Calculated properties

## interstitial La in amorphous Si₃N₄, mean over cells' lowest sites
r2SCAN results
remark: not checked against measurements; a learned potential made the glass; the guest binds to a flaw of the glass in some cells; a charge between them is left out, as it didn't stay on the guest
(3+/+) charge transition level above the VBM: 0.94 eV

## alpha-quartz germanium dioxide, boron interstitial defect
DD-RSH-CAM results
remark: a lower state may be missing; not converged with the cell's size; the host's gap may be too wide; this method missed its lab check
(3+/+) charge transition level above the VBM: 3.89 eV
(3+/+) charge transition level below the CBM: 4.76 eV
(+/-) charge transition level above the VBM: 6.90 eV
(+/-) charge transition level below the CBM: 1.76 eV

## BN (F-43m), Si on B's site, in its lowest form at each charge
DD-r2SCAN results
remark: not checked against measurements
(+/-) charge transition level above the VBM: 6.23 eV
dε(+1/-1)/dP, referenced to the VBM: 11 meV/GPa
pressure coefficient of EC − ε(+1/-1): -8 meV/GPa

## OH-for-S substitution in a suspended 2H-MoS₂ monolayer
dielectric-dependent range-separated hybrid r2SCAN results
remark: a charge is only barely stable; such values missed their lab check
(0/-) charge transition level above the VBM: 2.67 eV
(0/-) charge transition level below the CBM: 0.08 eV
position of the 0/-1 defect transition level relative to E_vac: -3.99 eV

## m-zirconia, mercury on the zirconium site, net spin 1 μB at charge -3 and 0 μB at charge -4
r2SCAN results
remark: one charge is never the lowest (negative U); it has rearranged away from the named sites; this method missed its lab check
(3-/4-) charge transition level above the VBM: 2.91 eV
(3-/4-) charge transition level below the CBM: 1.25 eV

## bixbyite dysprosium oxide, boron on the oxygen site
HSE06 results
remark: an unsure finite-size correction; the host's gap may be too narrow; 4f levels left out
(5+/4+) charge transition level above the VBM: 2.40 eV
(5+/4+) charge transition level below the CBM: 3.07 eV

## zeta-niobium pentoxide, ruthenium on the niobium site
r2SCAN with HSE06 band edges results
remark: less sure for a partly filled d or f shell; the host's gap is unsure
(+/0) charge transition level above the VBM: 1.52 eV
(+/0) charge transition level below the CBM: 2.54 eV
(0/-) charge transition level above the VBM: 2.64 eV
(0/-) charge transition level below the CBM: 1.42 eV
(-/2-) charge transition level above the VBM: 3.08 eV
(-/2-) charge transition level below the CBM: 0.98 eV

## alpha-Si3N4 (P31c), Y on Si's site, on the 6c site with 4 N neighbours at a mean 1.74 Å
HSE06 results
remark: the host's gap may be too narrow; not checked against measurements
(0/-) charge transition level above the VBM: 1.47 eV
(0/-) charge transition level below the CBM: 4.66 eV

## indium gallium zinc oxide (ZnInGaO₄) (#160), tungsten on the indium site
r2SCAN with HSE06 band edges results
remark: spin-orbit coupling matters here, and is left out; less sure for a partly filled d or f shell; the host's gap may be too narrow
(3+/2+) charge transition level above the VBM: 1.95 eV
(3+/2+) charge transition level below the CBM: 1.08 eV
(2+/+) charge transition level above the VBM: 2.62 eV
(2+/+) charge transition level below the CBM: 0.41 eV

## ScAl₇N₈ (#8), antimony on the aluminum site, an ordered alloy, on the 2a site with 4 N neighbours at a mean 1.91 Å
HSE06 results
remark: the host's gap may be too narrow
(2+/0) charge transition level above the VBM: 2.99 eV
(2+/0) charge transition level below the CBM: 2.38 eV

## ceria (CeO2) (Fm-3m), interstitial W
HSE06 results
remark: a lower state may be missing; spin-orbit coupling matters here, and is left out; less sure for a partly filled d or f shell; r2SCAN misplaces the host's 4f levels; a charge may not be stable; the host's gap may be too narrow; this method missed its lab check
(4+/3+) charge transition level above the VBM: 2.24 eV
(4+/3+) charge transition level below the CBM: 1.39 eV
(3+/2+) charge transition level above the VBM: 2.25 eV
(3+/2+) charge transition level below the CBM: 1.38 eV

## 2H-tungsten diselenide, tantalum interstitial defect
DD-RSH-CAM results
remark: a lower state may be missing; spin-orbit coupling matters here, and is left out; a less sure level; may be too deep; less sure for a partly filled d or f shell; a charge may not be stable; this method missed its lab check
(2+/+) charge transition level above the VBM: 1.13 eV
(2+/+) charge transition level below the CBM: 0.38 eV
(+/0) charge transition level above the VBM: 1.16 eV
(+/0) charge transition level below the CBM: 0.35 eV